With r2SCAN+rVV10 on r2SCAN geometries, we obtain for one impact of a neutral 25 eV He atom on bare (100) face of Si with tilted dimers in p(2×2) periodicity (incident along the normal, on a line that passes 1.79 Å from Si at the top and 0.84 Å from Si 1.4 Å below the top, slab at 0 K) (remark: not checked against measurements; a longer run might end differently; one trajectory, not a mean) a lasting energy change (of the relaxed slab holding the He and whatever left it, at rest, over the untouched slab and the free projectile) of 2.30 eV.